First-principles data

Formula, Space group, Case, Functional, Remark, Result
TaVIr6Al4, "I4/mmm, no. 139", under uniaxial strain of -1.2% in the [001] direction, PBEsol, -, DOS near EF (about ±0.4 eV) 0.379 states/eV per atom; strain energy Es 1.604 meV/atom; σ_uniaxial (tensile > 0) -3.097 GPa
PdAl2, "Fm-3m, no. 225", -, MS2, -, DOS near EF (about ±0.4 eV) 0.403 states/eV per atom
Hf3Cu2Ag, "Cmm2, no. 35", -, optB88-vdW, -, DOS near EF (about ±0.4 eV) 0.522 states/eV per atom
modderite (CoAs), -, -, r²SCAN+rVV10, -, DOS near EF (about ±0.4 eV) 0.539 states/eV per atom
CrPdFe2Ni2, "Imm2, no. 44", -, HSEsol, not the ground state, DOS near EF (about ±0.4 eV) 0.307 states/eV per atom; degree of spin polarisation around EF -7.79 %; max. atomic spin moment ms 3.700 Bohr magnetons
MgOsO4, Pnc2, -, TM, -, DOS near EF (about ±0.4 eV) 0.568 states/eV per atom
Hf2ZrN2, "C2/m, no. 12", -, WC, -, DOS near EF (about ±0.4 eV) 0.432 states/eV per atom
Ir3Sn2Pb, "R32, no. 155", -, r2SCAN, -, DOS near EF (about ±0.4 eV) 0.434 states/eV per atom
LuScB4, "Pmmm, no. 47", -, TM, -, DOS near EF (about ±0.4 eV) 0.288 states/eV per atom; mixing enthalpy with respect to P6/mmm ScB2 and P6/mmm LuB2 5.803 meV/atom
Zr4V3CrGe4, C2/m, at 5 GPa, r²SCAN+rVV10, -, DOS near EF (about ±0.4 eV) 0.450 states/eV per atom
LaPtInGa2, "F222, no. 22", -, HISS, -, DOS near EF (about ±0.4 eV) 0.362 states/eV per atom
La2Zn3Cd, "P-6m2, no. 187", -, rSCAN, -, DOS near EF (about ±0.4 eV) 0.860 states/eV per atom
Mg3Ta2NbPt6, "Cmmm, no. 65", -, HSEsol, -, DOS near EF (about ±0.4 eV) 0.286 states/eV per atom; largest normal-mode wavenumber at the simulation cell's Brillouin-zone center 331.5 1/cm
V3MoS5Se3, P3m1, -, rVV10, -, DOS near EF (about ±0.4 eV) 0.341 states/eV per atom; degree of spin polarisation around EF -36.23 %; polycrystalline shear modulus in the Voigt-Reuss-Hill approximation 26.07 GPa; aggregate Young's modulus Y (VRH) 66.56 GPa; C11 160.8 GPa; C12 49.93 GPa
YRhC2, "C2, no. 5", -, HSE12+SOC, -, DOS near EF (about ±0.4 eV) 0.101 states/eV per atom
PdAu3, "Imm2, no. 44", -, PBEsol, -, DOS near EF (about ±0.4 eV) 0.371 states/eV per atom; largest normal-mode wavenumber at the simulation cell's Brillouin-zone center 176.1 1/cm; ΔH_mix from the P63/mmc end members Pd and Au -63.07 meV/atom
Zn2Al, "Cmcm, no. 63", -, HSE06, -, DOS near EF (about ±0.4 eV) 0.230 states/eV per atom
LiMgAu2, "Cmmm, no. 65", -, SCAN, -, DOS near EF (about ±0.4 eV) 0.256 states/eV per atom
Ta3RuV2N6, "P-6, no. 174", -, PBEsol, -, DOS near EF (about ±0.4 eV) 0.523 states/eV per atom
Mo8Al3B, P422, -, MS1, -, DOS near EF (about ±0.4 eV) 0.661 states/eV per atom
AuPbSb, "F-43m, no. 216", -, SCAN, doubtful, DOS near EF (about ±0.4 eV) 0.305 states/eV per atom
Ti6Mo2Cu3Ni, "I4mm, no. 107", -, PBEsol, -, DOS near EF (about ±0.4 eV) 1.098 states/eV per atom; largest normal-mode wavenumber at the simulation cell's Brillouin-zone center 289.7 1/cm
Mg2CoAl3, "P63/mmc, no. 194", -, optB86b-vdW, -, DOS near EF (about ±0.4 eV) 0.511 states/eV per atom
WSbO4, "Pnc2, no. 30", with the lattice vectors of WBiO4, HSE12s, -, DOS near EF (about ±0.4 eV) 0.237 states/eV per atom
Ti6Mn3Tl2In, "Cmmm, no. 65", -, r2SCAN, -, DOS near EF (about ±0.4 eV) 0.566 states/eV per atom; largest normal-mode wavenumber at the simulation cell's Brillouin-zone center 300.5 1/cm; mixing enthalpy with respect to P4/mmm Ti2MnIn and P4/mmm Ti2MnTl 1.299 meV/atom
Hf2PTe2, "C2/m, no. 12", -, r²SCAN+D3(BJ), -, DOS near EF (about ±0.4 eV) 0.295 states/eV per atom
CdRh2In, R-3m, on the lattice of MnRh2In, r²SCAN+rVV10, -, DOS near EF (about ±0.4 eV) 0.320 states/eV per atom
ScCu2Au2Sn, "Imm2, no. 44", -, LDA (VWN), -, DOS near EF (about ±0.4 eV) 0.527 states/eV per atom
SrNi2Al9, "P6/mmm, no. 191", -, PBEsol, -, DOS near EF (about ±0.4 eV) 0.358 states/eV per atom
HfSnZrSe5Te, "Cm, no. 8", -, rev-vdW-DF2, -, DOS near EF (about ±0.4 eV) 0.222 states/eV per atom
BaRh2Zn, "C2/m, no. 12", -, MS-PBEl, -, DOS near EF (about ±0.4 eV) 0.721 states/eV per atom
MnGaGe, "Fmmm, no. 69", -, vdW-DF-cx, -, DOS near EF (about ±0.4 eV) 0.595 states/eV per atom; degree of spin polarisation around EF -3.13 %